{"compound": "chalcopyrite CuGaS2", "space_group": "I-42d", "system": "(110) surface", "method": "HSE06, as a correction to r2SCAN+rVV10", "ionisation energy by HSE06 at the most stable face [eV]": 6.02, "electron affinity by HSE06 [eV]": 3.69}
{"compound": "(001) MgZrN2 surface", "space_group": "I41/amd", "method": "HSE06, as a correction to r2SCAN+rVV10", "ionisation energy by HSE06 at the most stable face [eV]": 4.77, "electron affinity by HSE06 [eV]": 3.19}
{"compound": "(010) LaAg(CO3)2 surface", "space_group": "Pmc21", "method": "HSE06, as a correction to r2SCAN+rVV10", "ionisation energy by HSE06 at the most stable face [eV]": 5.65, "electron affinity by HSE06 [eV]": 1.37}
{"compound": "Sc2TeO6", "space_group": "P321", "system": "(03-32) surface", "method": "HSE06, as a correction to r2SCAN+rVV10", "remark": "about 0.4 eV more on a face of like energy", "ionisation energy by HSE06 at the most stable face [eV]": 8.38, "electron affinity by HSE06 [eV]": 3.25}
{"compound": "(001) ordered CuIn0.75Al0.25Se2 surface", "space_group": "P1", "method": "HSE06, as a correction to r2SCAN+rVV10", "ionisation energy by HSE06 at the most stable face [eV]": 5.71, "electron affinity by HSE06 [eV]": 4.60}
{"compound": "(100) defect chalcopyrite ZnGa2S4 surface", "method": "HSE06, as a correction to r2SCAN+rVV10", "remark": "about 0.5 eV less on a face of like energy", "ionisation energy by HSE06 at the most stable face [eV]": 7.76, "electron affinity by HSE06 [eV]": 4.08}
{"compound": "(100) Ba4In2Te2S5 surface", "space_group": "P4/mbm", "method": "HSE06, as a correction to r2SCAN+rVV10", "remark": "about 1.3 eV less on a face of like energy", "ionisation energy by HSE06 at the most stable face [eV]": 5.35, "electron affinity by HSE06 [eV]": 2.45}
{"compound": "(100) Cu2ZnSiSe2S2 surface", "space_group": "C2", "method": "HSE06, as a correction to r2SCAN+rVV10", "ionisation energy by HSE06 at the most stable face [eV]": 5.25, "electron affinity by HSE06 [eV]": 3.15}
{"compound": "(100) In(TeO3)F surface", "space_group": "P21/c", "method": "HSE06, as a correction to r2SCAN+rVV10", "ionisation energy by HSE06 at the most stable face [eV]": 7.77, "electron affinity by HSE06 [eV]": 3.34}
{"compound": "(001) AlSiP3 surface", "space_group": "Pnma", "method": "HSE06, as a correction to r2SCAN+rVV10", "ionisation energy by HSE06 at the most stable face [eV]": 5.35, "electron affinity by HSE06 [eV]": 4.50}
{"compound": "(010) TlBiO2 surface", "space_group": "C2/c", "method": "HSE06, as a correction to r2SCAN+rVV10", "ionisation energy by HSE06 at the most stable face [eV]": 4.90, "electron affinity by HSE06 [eV]": 2.91}
{"compound": "(10-10) ordered Ga0.5Al0.5N surface", "space_group": "P3m1", "method": "HSE06, as a correction to r2SCAN+rVV10", "ionisation energy by HSE06 at the most stable face [eV]": 6.48, "electron affinity by HSE06 [eV]": 2.23}
{"compound": "(001) RbSmGeSe4 surface", "space_group": "P212121", "method": "HSE06, as a correction to r2SCAN+rVV10", "remark": "4f levels left out", "ionisation energy by HSE06 at the most stable face [eV]": 4.13, "electron affinity by HSE06 [eV]": 1.68}
{"compound": "(0001) CaBi2Se4 surface", "space_group": "R-3m", "method": "HSE06, as a correction to r2SCAN+rVV10", "ionisation energy by HSE06 at the most stable face [eV]": 5.92, "electron affinity by HSE06 [eV]": 4.60}
{"compound": "(001) BiSe2 surface", "space_group": "C2/m", "method": "HSE06, as a correction to r2SCAN+rVV10", "remark": "from the mean of two unlike faces", "ionisation energy by HSE06 at the most stable face [eV]": 4.94, "electron affinity by HSE06 [eV]": 3.82}
{"compound": "Tl2TeO2F4", "space_group": "C2/m", "system": "(001) surface", "method": "HSE06, as a correction to r2SCAN+rVV10", "remark": "the crystal distorts in a learned potential", "ionisation energy by HSE06 at the most stable face [eV]": 7.92, "electron affinity by HSE06 [eV]": 3.22}
{"compound": "(001) Sc2Te5O13 surface", "space_group": "P-1", "method": "HSE06, as a correction to r2SCAN+rVV10", "ionisation energy by HSE06 at the most stable face [eV]": 5.84, "electron affinity by HSE06 [eV]": 1.72}
{"compound": "(100) beta-NaFeO2-type MgSiN2 surface", "method": "HSE06, as a correction to r2SCAN+rVV10", "ionisation energy by HSE06 at the most stable face [eV]": 6.20, "electron affinity by HSE06 [eV]": 0.63}
{"compound": "(001) ordered CdSnAs1.5P0.5 surface", "space_group": "C2", "method": "HSE06, as a correction to r2SCAN+rVV10", "remark": "about 0.4 eV more on a face of like energy", "ionisation energy by HSE06 at the most stable face [eV]": 4.83, "electron affinity by HSE06 [eV]": 4.16}
{"compound": "(101) DyAsTe surface", "space_group": "Pnma", "method": "HSE06, as a correction to r2SCAN+rVV10", "remark": "4f levels left out", "ionisation energy by HSE06 at the most stable face [eV]": 4.29, "electron affinity by HSE06 [eV]": 3.70}
{"compound": "Ca4Bi2O", "space_group": "I4/mmm", "system": "(001) surface", "method": "HSE06, as a correction to r2SCAN+rVV10", "ionisation energy by HSE06 at the most stable face [eV]": 3.99, "electron affinity by HSE06 [eV]": 2.56}
{"compound": "CdZn4O5", "space_group": "I-4", "system": "(312) surface", "method": "HSE06, as a correction to r2SCAN+rVV10", "ionisation energy by HSE06 at the most stable face [eV]": 6.77, "electron affinity by HSE06 [eV]": 4.76}
{"compound": "Y3Sn6N11", "space_group": "P4bm", "system": "(100) surface", "method": "HSE06, as a correction to r2SCAN+rVV10", "remark": "a learned potential puts a cut that couldn't be used 0.30 J/m² lower; the crystal distorts in a learned potential", "ionisation energy by HSE06 at the most stable face [eV]": 5.48, "electron affinity by HSE06 [eV]": 3.47}
{"compound": "In2SnTe", "space_group": "I-42d", "system": "(110) surface", "method": "HSE06, as a correction to r2SCAN+rVV10", "ionisation energy by HSE06 at the most stable face [eV]": 4.72, "electron affinity by HSE06 [eV]": 4.18}